Calculated properties

formula & system & theory & remark & thermodynamic charge-state transition energy (-1/-2) measured from the valence band top of amorphous Si₃N₄ [eV] \\
\hline
Si dangling bond (backed by two N and one O) with P in place of the Si near the interface of SiO2 on Si3N4 & d_int = 0.7 Å (in a-Si₃N₄, from interface #2) & DFT (r2SCAN) & one site in one model; the glass itself may hold the carrier; the same calculation in HSE06 missed its lab check & 3.07 \\